Formula; Symmetry; Functional; Remark; Result
SrP2S6; C2/c; r2SCAN+rVV10; elastically unstable; "elastic constant (C44) -3.4 GPa; elastic constant (C55) 5.0 GPa; elastic constant (C66) 8.4 GPa; elastic constant (C15) -0.5 GPa; elastic constant (C25) -0.9 GPa; elastic constant (C35) -2.2 GPa"
Ba7In13; P-3m1; DFT (r2SCAN); -; "elastic constant (C11) 66.4 GPa; elastic constant (C12) 18.6 GPa; elastic constant (C13) 20.5 GPa; elastic constant (C33) 64.3 GPa; elastic constant (C44) 21.4 GPa; elastic constant (C14) -3.4 GPa"
C12H20N6O2; P-1; r2SCAN+rVV10; -; "elastic constant (C45) 1.9 GPa; elastic constant (C46) 1.0 GPa; elastic constant (C56) -1.2 GPa"
CaIn5S8; F-43m; r2SCAN+rVV10; -; "elastic constant (C11) 67.9 GPa; elastic constant (C12) 60.4 GPa; elastic constant (C44) 17.7 GPa"
V3FeAs4; Pm; DFT (r2SCAN); -; elastic constant (C46) -6.9 GPa
Sc3Zr3CuTe2; P-62m; DFT (r2SCAN); -; "elastic constant (C11) 165 GPa; elastic constant (C12) 73.2 GPa; elastic constant (C13) 52.0 GPa; elastic constant (C33) 132 GPa; elastic constant (C44) 60.0 GPa"
eta-Hf3N2; R-3m; DFT (r2SCAN); -; "elastic constant (C11) 441 GPa; elastic constant (C12) 106 GPa; elastic constant (C13) 124 GPa; elastic constant (C33) 415 GPa; elastic constant (C44) 143 GPa; elastic constant (C14) -25.5 GPa"
BaSr3Ir2; C2/m; r2SCAN+rVV10; -; elastic constant (C46) -5.0 GPa
Y6RhP2S3; C2/m; DFT (r2SCAN); -; "elastic constant (C11) 174 GPa; elastic constant (C12) 39.7 GPa; elastic constant (C13) 49.6 GPa; elastic constant (C22) 157 GPa; elastic constant (C23) 70.0 GPa; elastic constant (C33) 146 GPa"
Y2CoSn2; C2/m; DFT (r2SCAN); -; "elastic constant (C11) 148 GPa; elastic constant (C12) 43.5 GPa; elastic constant (C13) 30.5 GPa; elastic constant (C22) 132 GPa; elastic constant (C23) 67.1 GPa; elastic constant (C33) 129 GPa"
IrAu8; I4/mmm; DFT (r2SCAN); -; "elastic constant (C11) 198 GPa; elastic constant (C12) 149 GPa; elastic constant (C13) 165 GPa; elastic constant (C33) 181 GPa; elastic constant (C44) 28.7 GPa; elastic constant (C66) 8.8 GPa"
Ba5(BO3)3Br; C2221; DFT (r2SCAN); -; "elastic constant (C44) 21.2 GPa; elastic constant (C55) 18.4 GPa; elastic constant (C66) 17.6 GPa"
Er2Cu(SO4)2(TeO3)2; P-1; DFT (r2SCAN); -; "elastic constant (C44) 38.3 GPa; elastic constant (C55) 52.6 GPa; elastic constant (C66) 33.3 GPa; elastic constant (C14) 7.0 GPa; elastic constant (C15) 1.8 GPa; elastic constant (C16) 11.2 GPa"
Zr2Ni2Zn3; C2/m; DFT (r2SCAN); -; "elastic constant (C11) 202 GPa; elastic constant (C12) 108 GPa; elastic constant (C13) 96.5 GPa; elastic constant (C22) 203 GPa; elastic constant (C23) 109 GPa; elastic constant (C33) 199 GPa"
C5H8N2; P21/c; r2SCAN+rVV10; -; "elastic constant (C11) 17.4 GPa; elastic constant (C12) 7.9 GPa; elastic constant (C13) 11.1 GPa; elastic constant (C22) 15.2 GPa; elastic constant (C23) 8.7 GPa; elastic constant (C33) 19.0 GPa"
Sc2GaS; Cmcm; DFT (r2SCAN); -; "elastic constant (C44) 52.1 GPa; elastic constant (C55) 95.2 GPa; elastic constant (C66) 55.2 GPa"
Ca5Sn3; I4/mcm; DFT (r2SCAN); -; "elastic constant (C11) 72.5 GPa; elastic constant (C12) 23.4 GPa; elastic constant (C13) 20.7 GPa; elastic constant (C33) 46.4 GPa; elastic constant (C44) 24.7 GPa; elastic constant (C66) 39.2 GPa"
Ba2Ru3B5; C2; DFT (r2SCAN); -; "elastic constant (C44) 111 GPa; elastic constant (C55) 28.2 GPa; elastic constant (C66) 44.1 GPa; elastic constant (C15) -1.0 GPa; elastic constant (C25) -1.6 GPa; elastic constant (C35) 0.3 GPa"
C24H36F3NO2; P1; r2SCAN+rVV10; -; "elastic constant (C24) -2.0 GPa; elastic constant (C25) 0.5 GPa; elastic constant (C26) -1.3 GPa; elastic constant (C34) -1.2 GPa; elastic constant (C35) -3.7 GPa; elastic constant (C36) 1.5 GPa"
TiP2; Pnma; DFT (r2SCAN); -; "elastic constant (C11) 249 GPa; elastic constant (C12) 60.0 GPa; elastic constant (C13) 74.4 GPa; elastic constant (C22) 269 GPa; elastic constant (C23) 67.8 GPa; elastic constant (C33) 316 GPa"
Ca4TaN4; P-1; DFT (r2SCAN); -; "elastic constant (C45) 21.3 GPa; elastic constant (C46) 4.9 GPa; elastic constant (C56) -5.6 GPa"
BaCaVF7; P21/c; r2SCAN+U; -; "elastic constant (C11) 73.8 GPa; elastic constant (C12) 49.5 GPa; elastic constant (C13) 37.5 GPa; elastic constant (C22) 88.0 GPa; elastic constant (C23) 38.8 GPa; elastic constant (C33) 99.6 GPa"
Ca2La4Bi3N2; I4/mmm; r2SCAN+rVV10; -; "elastic constant (C11) 103 GPa; elastic constant (C12) 43.4 GPa; elastic constant (C13) 31.1 GPa; elastic constant (C33) 105 GPa; elastic constant (C44) 23.1 GPa; elastic constant (C66) 36.9 GPa"
CoNi2Ir; P2/m; DFT (r2SCAN); -; "elastic constant (C44) 113 GPa; elastic constant (C55) 88.9 GPa; elastic constant (C66) 143 GPa; elastic constant (C15) 31.6 GPa; elastic constant (C25) -36.0 GPa; elastic constant (C35) -8.5 GPa"
TiTaMnFe; F-43m; DFT (r2SCAN); -; "elastic constant (C11) 463 GPa; elastic constant (C12) 114 GPa; elastic constant (C44) 93.7 GPa"
Pt5In; C2/m; DFT (r2SCAN); -; "elastic constant (C11) 309 GPa; elastic constant (C12) 203 GPa; elastic constant (C13) 189 GPa; elastic constant (C22) 297 GPa; elastic constant (C23) 189 GPa; elastic constant (C33) 335 GPa"
Sc2Si; P4/nmm; DFT (r2SCAN); -; "elastic constant (C11) 133 GPa; elastic constant (C12) 57.4 GPa; elastic constant (C13) 44.0 GPa; elastic constant (C33) 222 GPa; elastic constant (C44) 60.3 GPa; elastic constant (C66) 73.3 GPa"
Ni6Cu2N; Fm-3m; DFT (r2SCAN); -; "elastic constant (C11) 278 GPa; elastic constant (C12) 185 GPa; elastic constant (C44) 95.3 GPa"
Ni2Pt3; P-1; DFT (r2SCAN); -; "elastic constant (C45) -8.3 GPa; elastic constant (C46) 5.0 GPa; elastic constant (C56) -3.9 GPa"
TaCuGaAl; Pmmm; DFT (r2SCAN); -; "elastic constant (C44) 109 GPa; elastic constant (C55) 88.4 GPa; elastic constant (C66) 103 GPa"
CsSbSe2; P21/c; r2SCAN+rVV10; -; elastic constant (C46) 0.3 GPa
orthorhombic yttrium manganate; Pnma; r2SCAN+U; -; "elastic constant (C11) 231 GPa; elastic constant (C12) 151 GPa; elastic constant (C13) 107 GPa; elastic constant (C22) 294 GPa; elastic constant (C23) 126 GPa; elastic constant (C33) 272 GPa"